Computed values

Measurements on GaP (F-43m) find an electron affinity of 4 eV (300 K).
Q: What does LDA give for a wurtzite GaP(112̄0) slab (#186) (5.7 Å film)?
A: The electron affinity is 4.7 eV.

Measurements on undoped GaN (zincblende, F-43m) find a band gap of 3.3 eV (0 K, direct).
Task: estimate the HSE06 result for Cr substituting for Ga in zinc-blende GaN (F-43m) (1 in 27) (remark: doubtful: the run may have ended in a false, metastable or unconverged electronic or spin state).
Answer: calculated widest gap near the Fermi level 1.522 eV

Q: What does HSE06 give for a CuGeSiTi(100) slab (#129) (5.4 Å film)?
A: The density of states within about 0.2 eV of the Fermi level is 0.429 states/eV per atom.

Task: estimate the PET-OMat-S (machine-learned potential) result for Ge substituting for Se in wurtzite MgSe (P63mc) (1 in 24).
Answer: substitution energy 4.5 eV

Q: What does PBEsol give for ordered GaSb₀.₂₅P₀.₇₅ (#186)?
A: The volume is 22 Å³/atom.

Task: estimate the LDA result for the neutral point defect v_Nb (site 1 of 2) in K₃Nb₂O₉Ta (#6) (30-atom cell) (remark: doubtful: the moment doesn't fit the electron count, so bands are partly filled on this k-mesh).
Answer: net spin moment of the cell 4.875 μB and largest spin moment on one atom 0.913 μB

Task: estimate the rev-vdW-DF2 result for a neutral Sn vacancy (site 1 of 3) in Sn3GeSi10 (R3m) (42-atom cell, from the pure elements) (remark: doubtful: it includes the strain energy of another functional's geometry).
Answer: defect formation energy 0.9 eV

Q: What does PBEsol give for Rb2OsO4 (I-42m)?
A: The lowest optical phonon at the zone centre (negative if imaginary) is 61.23 cm⁻¹, the mean electronic relative permittivity is 2.496 and the long-wavelength refractive index (mean over directions) is 1.580.

Task: estimate the MACE-MPA-0 (machine-learned potential) result for the point defect Sn_Ga (3-fold site) in CoGa₅Sm (#123) (1 in 20) (remark: not the ground state).
Answer: substitution energy 0.4 eV

Q: What does r2SCAN give for a CuV₅(010) slab (#65) (6.0 Å film)?
A: The work function is 4.8 eV.

Q: What does r2SCAN give for the point defect Br_Cl in Cl₂H₄O₂Sr (#15) (1 in 8) (remark: doubtful: it includes the strain energy of another functional's geometry)?
A: The substitution energy is 0.5 eV.

Q: What does rMS-RPBEl give for ordered Ga₂P₀.₅Sb₀.₅Bi (#111)?
A: The volume is 28 Å³/atom.

Q: What does r2SCAN+SOC give for a neutral C interstitial in Pt3Au2 (P-3m1) (35-atom cell)?
A: The density of states within about 0.4 eV of the Fermi level is 0.672 states/eV per atom.

Q: What does SG4 give for As₄CaMg₅ (#164) (remark: doubtful)?
A: The mean electronic relative permittivity is 10.35 and the long-wavelength refractive index (mean over directions) is 3.217.

Q: What does r2SCAN+rVV10 give for the neutral point defect Gaᵢ in Al₄B₃GaP₈ (#8) (32-atom cell, from the pure elements)?
A: The defect formation energy is 3.3 eV.

Task: estimate the r2SCAN result for the (110) surface of V5RhPt4 (P4/mmm) (5.7 Å film).
Answer: density of states within about 0.2 eV of the Fermi level 1.073 states/eV per atom

Q: What does PBEsol give for Pb2GeTe2Se (C2/c) (remark: doubtful: the cell and its end members may not have kept one structure)?
A: The energy of mixing from Pb2GeTe3 and Pb2GeSe3 in the Immm structure is 6.788 meV/atom.

Task: estimate the HSE06 result for a (001)-oriented film of CoRh₂Te₄ (about 12 Å thick (on the ordered crystal's own axes), with S for the outermost Te).
Answer: work function 5.3 eV

Task: estimate the GAM result for a neutral In vacancy (site 4 of 6) in In6P3AsSb2 (Pm) (24-atom cell) (remark: doubtful).
Answer: net spin moment of the cell 0.044 μB and largest spin moment on one atom 0.009 μB

Q: What does BLYP give for C₂S₂Sc₃Y (#156) (remark: doubtful: it includes the strain energy of another functional's geometry)?
A: The energy of formation is -1.5 eV/atom.

Task: estimate the r2SCAN result for the point defect Zn_Co (6-fold site) in Al₅Co₂ (#194) (1 in 8).
Answer: lattice constant a 7.723 Å, lattice constant c 7.463 Å, mean distance from the doped site to its 6 nearest neighbours 2.424 Å and change in volume per atom 2.134 %

Q: What does PET-OMat-S (machine-learned potential) give for the point defect Ge_In in In₂Mg₅Sr (#71) (1 in 6)?
A: The substitution energy is -0.4 eV.

Task: estimate the MS-PBEl result for a GaO₄Ta(110) slab (#12) (10.8 Å film) (remark: doubtful: it includes the strain energy of another functional's geometry).
Answer: surface energy 0.6 J/m2

Task: estimate the r2SCAN+D3(BJ) result for In substituting for Nb in 2H-NbS2 (P63/mmc) (1 in 8).
Answer: substitution energy 3.8 eV

Q: What does v2-sregTM give for an Au₄PdSc(010) slab (#12) (8.6 Å film)?
A: The work function is 4.9 eV.

Q: What does LDA give for the neutral point defect Ir_W in Ir₃W (#221) (32-atom cell)?
A: The density of states within about 0.4 eV of the Fermi level is 0.749 states/eV per atom.

Task: estimate the HSE06 result for the (100) surface of In5P4As (I-4) (18.7 Å film).
Answer: ionization energy 4.9 eV

Q: What does MN12-SX give for the point defect Ta_V (4-fold site) in K₃O₁₄V₅ (#157) (1 in 10)?
A: The calculated widest gap near the Fermi level is 3.695 eV and the calculated gap between filled and empty levels is 3.695 eV.

Task: estimate the PBEsol result for the (001) surface of Ir2Rh (Immm) (12.1 Å film).
Answer: density of states within about 0.2 eV of the Fermi level 1.379 states/eV per atom

Task: estimate the HSE06 result for a NbRu₂Ti(110) slab (#123) (10.8 Å film) (remark: doubtful: it includes the strain energy of another functional's geometry).
Answer: surface energy 2.5 J/m2

Q: What does optB88-vdW give for Ag substituting for Pt (next to 8 Al, 1 Cu, 4 Ni and 1 Pt) in Pt2Ni3CuAl6 (Cm) (1 in 6) (remark: doubtful: it includes the strain energy of another functional's geometry)?
A: The substitution energy is 2.2 eV.

Task: estimate the PBEsol result for a (010)-oriented film of MoO₈VW₂ (about 10 Å thick (on the ordered crystal's own axes)) (remark: doubtful).
Answer: calculated band gap 0.0 eV